Simulation summary

Calculations on SnSi2Ge3 (space group Cm) (Cm order) with PBEsol yield an energy relative to the ordered Imm2 structure of 15.73 meV per atom.
Calculations on S<sub>2</sub>SeZn<sub>3</sub> (space group Cc) with LDA yield an energy relative to the ordered Imm2 structure of -0.454 meV per atom.
Calculations on Ga3P2As (space group Cm) (Cm order) with PBEsol yield an energy relative to the ordered Imm2 structure of 2.091 meV per atom.
Calculations on NaLaZr2O6 (space group Pmma) (Pmma order with 33% unlike pairs) with PBEsol yield an energy relative to the ordered Imm2 structure of -26.25 meV per atom.